compound  system  theory  remark  result
conversion of adsorbed TiI₄ and adsorbed AlCl₂ into adsorbed AlCl₂I and adsorbed TiI₃ on Al-terminated Al₃Ti(110)  -  RPBE//rev-vdW-DF2  this method puts whole depositions too far uphill  reaction energy with each species adsorbed separately -0.18 eV
amorphous Al₂O₃/amorphous InGaZn₄O₇ heterostructure  O atom (bonded to 3 Al at 1.81 to 2.02 Å; 4.3 Å from the defect's centre; 5.2 Å into the amorphous Al2O3 from the interface) at an O vacancy (charge +2; 5.1 Å into the amorphous Al2O3 from the interface) in a stack  HSE06 ΔSCF  atoms' shifts narrowly missed their lab check; one small model of the interface; includes a wider rearrangement of the stack; includes this model's interface dipole  O 1s binding energy shift relative to the average inside the defect-free amorphous InGaZn₄O₇ 1.25 eV